First-principles data

At the r2SCAN level, Pt2PdY4 (R-3m) shows a real permittivity ε′ at 633 nm of -5.3 and an ε_2 at 633 nm of 8.7. According to r2SCAN, Mo3WNb (C2/m) has a real permittivity ε′ at 633 nm of -1.9 and an ε_2 at 633 nm of 28.